Formula, System, Functional, Remark, Result
GaAs (F-43m) with a substitutional aluminum concentration of 1.4×10²¹ cm⁻³ (6.25% of the gallium sublattice), "periodic array of neutral dopants, at the undoped r2SCAN lattice, no spin-orbit coupling", LAK on r²SCAN geometries, not checked against measurements, number of free carriers per dopant atom in the host bands 0.00
"Si-doped Ge (Fd-3m, 2.0×10²⁰ cm⁻³, 0.463 at.% substitutional Si)", "periodic array of neutral dopants, at the undoped r2SCAN lattice, no spin-orbit coupling, conduction band edge taken at L", r2SCAN, not checked against measurements, number of free carriers per dopant atom in the host bands 0.00
SnO2 (P42/mnm) heavily doped with Ge to 1.7×10²¹ cm⁻³ (6.25% substitution of Sn), "periodic array of neutral dopants, at the undoped r2SCAN lattice, no spin-orbit coupling", r2SCAN, not checked against measurements, number of free carriers per dopant atom in the host bands 0.00
"In-doped 4H-SiC (P6₃mc, 1.3×10²¹ cm⁻³, 2.78% of C sites substituted)", "periodic array of neutral dopants, site beside 4 Si (hexagonal), at the undoped r2SCAN lattice, site symmetry 3m, no spin-orbit coupling", TASK on r²SCAN geometries, "not checked against measurements; another form is close in energy, and other methods may prefer it; one dopant per cell can't show mixed charge states", number of free carriers per dopant atom in the host bands 0.00
Si (Fd-3m) with Pb on 3.12% of the Si sites (1.5×10²¹ cm⁻³), "periodic array of neutral dopants, at the undoped r2SCAN lattice, no spin-orbit coupling", r2SCAN, not checked against measurements, number of free carriers per dopant atom in the host bands 0.00
"Bi-doped 4H-SiC (P6₃mc, 3.0×10²¹ cm⁻³, 6.25% of C sites substituted)", "periodic array of neutral dopants, site beside 4 Si (hexagonal), at the undoped r2SCAN lattice, site symmetry 3m, no spin-orbit coupling", LAK on r²SCAN geometries, "not checked against measurements; another form is close in energy, and other methods may prefer it; one dopant per cell can't show mixed charge states", number of free carriers per dopant atom in the host bands 0.00
P63mc ZnO containing 1.2×10²¹ cm⁻³ of Be_Zn substitutional defects (2.78% of Zn sites), "periodic array of neutral dopants, at the undoped r2SCAN lattice, no spin-orbit coupling", HSE06 on r²SCAN geometries, not checked against measurements, number of free carriers per dopant atom in the host bands 0.00; calculated undoped host band gap 2.514 eV; calculated gap between occupied and unoccupied bands of the doped supercell at the sampled k-points 2.558 eV
β-Ga2O3:Sc (C2/m) with [Sc] = 3.2×10²¹ cm⁻³ (8.33% of the Ga sites), "periodic array of neutral dopants, site beside 6 O, at the undoped r2SCAN lattice, no spin-orbit coupling", TASK on r²SCAN geometries, not checked against measurements, number of free carriers per dopant atom in the host bands 0.00
SnO2 (P42/mnm) with Zr on 2.08% of the Sn sites (5.7×10²⁰ cm⁻³), "periodic array of neutral dopants, at the undoped r2SCAN lattice, no spin-orbit coupling", TASK on r²SCAN geometries, not checked against measurements, number of free carriers per dopant atom in the host bands 0.00
"cubic SiC (3C, F-43m) with 6.25% of the silicon atoms replaced by tin (3.0×10²¹ cm⁻³)", "periodic array of neutral dopants, at the undoped r2SCAN lattice, no spin-orbit coupling", HSE06 on r²SCAN geometries, not checked against measurements, number of free carriers per dopant atom in the host bands 0.00; calculated undoped host band gap 2.223 eV; calculated gap between occupied and unoccupied bands of the doped supercell at the sampled k-points 2.226 eV
InP (F-43m) with Bi replacing 3.12% of the P atoms (6.1×10²⁰ cm⁻³), "periodic array of neutral dopants, at the undoped r2SCAN+rVV10 lattice, no spin-orbit coupling", r2SCAN, not checked against measurements, number of free carriers per dopant atom in the host bands 0.00
"Y-doped InGaZnO4 (R3m, 6.25% of Ga sites, 7.7×10²⁰ cm⁻³)", "crystal with Ga and Zn in separate layers, periodic array of neutral dopants, at the undoped r2SCAN lattice, no spin-orbit coupling", TASK on r²SCAN geometries, not checked against measurements, number of free carriers per dopant atom in the host bands 0.00
SnO2 (P42/mnm) heavily doped with Zr to 1.7×10²¹ cm⁻³ (6.25% substitution of Sn), "periodic array of neutral dopants, at the undoped r2SCAN lattice, no spin-orbit coupling", TASK on r²SCAN geometries, not checked against measurements, number of free carriers per dopant atom in the host bands 0.00
"In2O3:Ga (Ia-3, [Ga] = 9.5×10²⁰ cm⁻³, 3.12% of In sites)", "periodic array of neutral dopants, site beside 6 O, at the undoped r2SCAN lattice, site symmetry -3, no spin-orbit coupling", LAK on r²SCAN geometries, "not checked against measurements; another form is close in energy, and other methods may prefer it", number of free carriers per dopant atom in the host bands 0.00
"Al-doped InGaZnO4 (R3m, 4% of In sites, 4.9×10²⁰ cm⁻³)", "crystal with Ga and Zn in separate layers, periodic array of neutral dopants, at the undoped r2SCAN lattice, no spin-orbit coupling", LAK on r²SCAN geometries, not checked against measurements, number of free carriers per dopant atom in the host bands 0.00
InGaZnO4 (R3m) with Se on 2.78% of the O sites (1.4×10²¹ cm⁻³), "crystal with Ga and Zn in separate layers, periodic array of neutral dopants, site beside 1 Ga and 3 Zn, at the undoped r2SCAN lattice, site symmetry m, no spin-orbit coupling", HSE06 on r²SCAN geometries, "not checked against measurements; another form is close in energy, and other methods may prefer it", number of free carriers per dopant atom in the host bands 0.00; calculated gap between occupied and unoccupied bands of the doped supercell at the sampled k-points 2.252 eV
P63mc ZnO containing 2.6×10²¹ cm⁻³ of S_O substitutional defects (6.25% of O sites), "periodic array of neutral dopants, at the undoped r2SCAN lattice, no spin-orbit coupling", HSE06 on r²SCAN geometries, not checked against measurements, number of free carriers per dopant atom in the host bands 0.00; calculated undoped host band gap 2.514 eV; calculated gap between occupied and unoccupied bands of the doped supercell at the sampled k-points 2.180 eV
InP (F-43m) with C replacing 3.7% of the In atoms (7.3×10²⁰ cm⁻³), "periodic array of neutral dopants, at the undoped r2SCAN+rVV10 lattice, site symmetry 3m, no spin-orbit coupling", r2SCAN, "not checked against measurements; another form is close in energy, and other methods may prefer it; one dopant per cell can't show mixed charge states", number of free carriers per dopant atom in the host bands 0.00
InP (F-43m) with Bi on 6.25% of the P sites (1.2×10²¹ cm⁻³), "periodic array of neutral dopants, at the undoped r2SCAN+rVV10 lattice, no spin-orbit coupling", HSE06 on r²SCAN geometries, not checked against measurements, number of free carriers per dopant atom in the host bands 0.00; calculated undoped host band gap 1.389 eV; calculated gap between occupied and unoccupied bands of the doped supercell at the sampled k-points 1.208 eV
4H-SiC (P63mc) at a substitutional Ga doping level of 7.6×10²⁰/cm³ (1.56% of C lattice sites), "periodic array of neutral dopants, site beside 4 Si (hexagonal), at the undoped r2SCAN lattice, site symmetry 3m, no spin-orbit coupling", HSE06 on r²SCAN geometries, "not checked against measurements; another form is close in energy, and other methods may prefer it; one dopant per cell can't show mixed charge states", number of free carriers per dopant atom in the host bands 0.00
"Te-doped 4H-SiC (P6₃mc, 1.0×10²¹ cm⁻³, 2.08% of Si sites substituted)", "periodic array of neutral dopants, site beside 4 C (hexagonal), at the undoped r2SCAN lattice, site symmetry 3m, no spin-orbit coupling", r2SCAN, "not checked against measurements; another form is close in energy, and other methods may prefer it; one dopant per cell can't show mixed charge states", number of free carriers per dopant atom in the host bands 0.00
"3C-SiC:Ge (F-43m, 0.926% of C sites, [Ge] = 4.5×10²⁰ cm⁻³)", "periodic array of neutral dopants, at the undoped r2SCAN lattice, no spin-orbit coupling", LAK on r²SCAN geometries, not checked against measurements, number of free carriers per dopant atom in the host bands 0.00
β-Ga2O3:Lu (C2/m) with [Lu] = 3.2×10²¹ cm⁻³ (8.33% of the Ga sites), "periodic array of neutral dopants, site beside 6 O, at the undoped r2SCAN lattice, no spin-orbit coupling", LAK on r²SCAN geometries, not checked against measurements, number of free carriers per dopant atom in the host bands 0.00
"C-doped Si (Fd-3m, 2.3×10²⁰ cm⁻³, 0.463 at.% substitutional C)", "periodic array of neutral dopants, at the undoped r2SCAN lattice, no spin-orbit coupling", TASK on r²SCAN geometries, not checked against measurements, number of free carriers per dopant atom in the host bands 0.00